compound	space group	method	remark	result
RhOs<sub>2</sub>CeB<sub>2</sub>	Cmmm	r2SCAN meta-GGA	-	maximum local magnetic moment 0.48 Bohr magnetons; magnetisation μ<sub>0M</sub> 0.07 T; abs((N_↑ − N_↓)/(N_↑ + N_↓)) at E<sub>F</sub> 50 %; E(lowest non-FM order) − E(FM) 0.0 meV per magnetic atom
BaDy2NiO5	Immm, #71	r2SCAN meta-GGA	4f moments left out	maximum local magnetic moment 1.53 Bohr magnetons; magnetisation μ<sub>0M</sub> 0.00 T; E(lowest non-FM order) − E(FM) -88 meV per magnetic atom
Gd<sub>2</sub>CeO<sub>4</sub>Cl	I-4m2	r2SCAN meta-GGA	the magnetic order is undecided	maximum local magnetic moment 6.80 Bohr magnetons; magnetisation μ<sub>0M</sub> 0.00 T; abs((N_↑ − N_↓)/(N_↑ + N_↓)) at E<sub>F</sub> 0.0 %; E(lowest non-FM order) − E(FM) -11.5 meV per magnetic atom
Al<sub>4</sub>UTh<sub>2</sub>	Immm	r2SCAN meta-GGA	-	maximum local magnetic moment 2.67 Bohr magnetons; magnetisation μ<sub>0M</sub> 0.08 T; abs((N_↑ − N_↓)/(N_↑ + N_↓)) at E<sub>F</sub> 1 %; E(lowest non-FM order) − E(FM) -63 meV per magnetic atom
Ga<sub>5</sub>NiU	P4/mmm	r2SCAN meta-GGA	-	maximum local magnetic moment 2.15 Bohr magnetons; magnetisation μ<sub>0M</sub> 0.00 T; abs((N_↑ − N_↓)/(N_↑ + N_↓)) at E<sub>F</sub> 0.0 %; E(lowest non-FM order) − E(FM) -117 meV per magnetic atom
CeP<sub>2</sub>	P2<sub>1</sub>/c	r2SCAN+rVV10	the magnetic order is undecided	maximum local magnetic moment 0.88 Bohr magnetons; magnetisation μ<sub>0M</sub> 0.17 T; abs((N_↑ − N_↓)/(N_↑ + N_↓)) at E<sub>F</sub> 78 %; E(lowest non-FM order) − E(FM) 4 meV per magnetic atom
Ta2VB6	P6/mmm	r2SCAN meta-GGA	the magnetic order is undecided	maximum local magnetic moment 1.11 Bohr magnetons; magnetisation μ<sub>0M</sub> 0.18 T; abs((N_↑ − N_↓)/(N_↑ + N_↓)) at E<sub>F</sub> 21 %; E(lowest non-FM order) − E(FM) 3 meV per magnetic atom
VRh<sub>2</sub>Te<sub>4</sub>	C2/m	r2SCAN meta-GGA	-	maximum local magnetic moment 2.27 Bohr magnetons; magnetisation μ<sub>0M</sub> 0.00 T; abs((N_↑ − N_↓)/(N_↑ + N_↓)) at E<sub>F</sub> 0.0 %; E(lowest non-FM order) − E(FM) -19 meV per magnetic atom
Au<sub>4</sub>Yb	I4/m	r2SCAN+rVV10	-	maximum local magnetic moment 0.29 Bohr magnetons; abs((N_↑ − N_↓)/(N_↑ + N_↓)) at E<sub>F</sub> 72 %
NiScY	P4/mbm	r2SCAN meta-GGA	the magnetic order is undecided	maximum local magnetic moment 0.23 Bohr magnetons; magnetisation μ<sub>0M</sub> 0.15 T; abs((N_↑ − N_↓)/(N_↑ + N_↓)) at E<sub>F</sub> 19 %; E(lowest non-FM order) − E(FM) 4 meV per magnetic atom
ThCoGe	Pnma	r2SCAN meta-GGA	-	maximum local magnetic moment 1.20 Bohr magnetons; magnetisation μ<sub>0M</sub> 0.19 T; abs((N_↑ − N_↓)/(N_↑ + N_↓)) at E<sub>F</sub> 19 %; E(lowest non-FM order) − E(FM) 8 meV per magnetic atom
CoPuSb<sub>2</sub>	P4/nmm	r2SCAN meta-GGA	-	maximum local magnetic moment 5.02 Bohr magnetons; magnetisation μ<sub>0M</sub> 0.00 T; abs((N_↑ − N_↓)/(N_↑ + N_↓)) at E<sub>F</sub> 0.0 %; E(lowest non-FM order) − E(FM) -28 meV per magnetic atom